DFT results

Co3Be2Si (P-3m1, No. 164) by r2SCAN meta-GGA → crystallographic density Dx 6.80 g/cm^3, formation energy ΔEcp relative to the most competing phases -16 meV per atom, cohesion energy 4.84 eV/atom, density of states at the Fermi level 0.24 per eV per atom